Calculations on NbRe (Pm-3m) with DFT-r2SCAN yield a net spin moment of 0.0 Bohr magnetons per atom.

With r2SCAN+U, we obtain for CuCrO<sub>2</sub> (R-3m) a smallest energy separation to the next band among states near the valence band maximum of 0.00 eV, a smallest principal effective mass of holes of 2.51 m0, an effective hole mass m<sub>h</sub>* along the direction of largest mass of 9.59 m0 and a splitting between the top two valence bands at the VBM of 0.16 eV.

With DFT-HSE06, we obtain for Mg3In2O6 (C2/m) a volume per atom of 11 Å³ per atom.

With DFT-r2SCAN, we obtain for AgScS<sub>2</sub> (C2) a high-frequency dielectric constant of 8.10, a lowest zone-centre optical mode frequency of 43 1/cm and a highest Γ-point phonon frequency including LO–TO splitting of 374 1/cm.